Simulation summary

formula, space group, functional, PDOS(EF) of hafnium 5d orbitals per eV per atom of Hf, PDOS(EF) of palladium 4d orbitals per eV per atom of Pd, PDOS(EF) of copper 3d orbitals per eV per atom of Cu
Cu3 Hf2 Pd4, C2/m, r2SCAN, 0.78, 0.16, 0.091